Computed values

In3AlP2As2 (space group Cm) (+2% biaxial strain in the (001) plane) was studied in HSE06@PBE, where its calculated VBM–CBM gap equals 1.08 eV.

Within PW91, ordered Si0.5Ge0.25Sn0.25 (space group P3m1) (remark: without LO-TO splitting) is found to have a highest Γ-point phonon frequency of 368 1/cm.